First-principles data

compound & case & functional & remark & result \\
\hline
Si(111) surface with each topmost Si atom bonded to one H atom & etch step (*Si)SiF3 + HCl(g) → *SiH + SiClF3(g) (HCl breaking the last Si-Si back bond), 1.15 nm² surface cell & HSE06-D3(BJ)//r2SCAN+rVV10 with a CCSD(T) cluster correction & not checked against measurements & binding energy of the reactant to the surface (negative if bound) -0.19 eV; ΔE (separated reactants → separated products) -0.64 eV; ΔE (separated reactants → adsorbed products) -0.86 eV; energy required to desorb the volatile reaction product 0.22 eV \\
α-cristobalite SiO2(101) with 4.9 single silanols per nm² & reaction O-Hf(C5H5)(NMe2)2* + NH2 → O-Hf(C5H5)(NMe2)(NMeCH2)* + NH3 (hydrogen abstraction by a radical; following O-H* + HfCp(NMe2)3 → O-Hf(C5H5)(NMe2)2* + HNMe2; the grafted Hf is bonded to one O of the surface), 1.63 nm² cell & rev-vdW-DF2//r2SCAN+rVV10 & not checked against measurements & binding energy before reaction (negative if bound) -0.21 eV; ΔE$_{rxn}$ from the separated reactants to the separated products -0.91 eV; best-site reaction energy including product desorption, from separated reactants to separated products (best of the sites found) -0.96 eV; ΔE$_{rxn}$ from the separated reactants to the adsorbed products, prior to desorption -1.13 eV; energy cost of desorbing the gaseous product from the surface 0.22 eV \\
clean m-HfO$_{2}$(-111) & etch step HF(g) → F (on 1 Hf) + H (on 1 O) (HF splitting its H-F bond, starting over Hf and O), 1.31 nm² surface cell & rev-vdW-DF2//r2SCAN+rVV10 & not checked against measurements & initial-state adsorption energy E$_{ads}$ (negative values indicate binding) -0.26 eV; product energy with respect to the separated reactants -1.96 eV \\
clean Si(001)-(2×1) surface & reaction GeH4(g) → GeH3* + H* (dissociative adsorption) at the two atoms of one dimer (bare Ge and bare Ge), 2.36 nm² surface cell & r2SCAN+rVV10 & not checked against measurements & binding energy before reaction (negative if bound) -0.45 eV; E$_{rxn}$ (product vs. separated reactants) -1.77 eV \\
H-covered GaN(0001) & reaction Mg(C5H5)2(g) + H* → MgC5H5* + C5H6(g) (exchange with a surface group; the molecule's C atom bonds to the surface group's H atom, and the rest of the molecule stays on the surface) at a surface Ga atom, H on three top atoms in four, 1.05 nm² cell & rev-vdW-DF2//r2SCAN+rVV10 & not checked against measurements; other bonds change too & binding energy before reaction (negative if bound) -0.91 eV; ΔE$_{rxn}$ from the separated reactants to the separated products 0.83 eV; ΔE$_{rxn}$ from the separated reactants to the adsorbed products, prior to desorption 0.16 eV; energy cost of desorbing the gaseous product from the surface 0.67 eV \\
amorphous Al$_{2}$O$_{3}$ with an unpassivated surface & ligand transfer O* + BF3 → O-BF2* + F*, which hands F to a top Al atom (originally bonded to 3 O), 1.11 nm² surface cell & r2SCAN+rVV10 & not checked against measurements; one patch of a glass that a learned potential made & initial-state adsorption energy E$_{ads}$ (negative values indicate binding) -1.76 eV; product energy with respect to the separated reactants -2.39 eV \\
otherwise H-covered 4H-SiC(0001) with bilayer steps & reaction BH3(g) → BH2* + H* (dissociative adsorption) at two neighbouring atoms of a step's edge (bare C and bare C), 2.62 nm² cell & r2SCAN+rVV10 & not checked against measurements & binding energy before reaction (negative if bound) -0.81 eV; E$_{rxn}$ (product vs. separated reactants) -4.36 eV \\
Ge(100)-(2×1):Cl with one Cl on each dimer atom & etch step (*Ge)2GeCl2 + HCl(g) → (*Ge)GeCl3 + *GeH (HCl breaking the Ge-Ge back bond; once the site has reacted with 1 Cl2), 1.28 nm² surface cell & r2SCAN+rVV10 & not checked against measurements; includes the strain of a crowded layer & initial-state adsorption energy E$_{ads}$ (negative values indicate binding) -0.15 eV; product energy with respect to the separated reactants -0.58 eV \\